Computed values

Formula  Space group  Case  Method  Result
monoclinic Sc8As4S3  C2/m, No. 12  -  DFT-PBEsol  electronic density of states near the Fermi level (within about 0.4 eV) 0.418 states/eV per atom; G_VRH 58.04 GPa; VRH Young's modulus 143.3 GPa; Poisson's ratio (Voigt–Reuss–Hill average) 0.234
orthorhombic LiCaSb (001) surface  Pnma, No. 62  4.1 Å slab  DFT-PBEsol  calculated E_gap 1.27 eV
orthorhombic LaYNi2Ge4 (110) surface  Amm2, No. 38  7.4 Å slab  DFT-HSE06  work function 3.78 eV
orthorhombic YbPtGe  Pnma, No. 62  -  SevenNet-0 (machine-learned potential)  ΔHf -1.05 eV/atom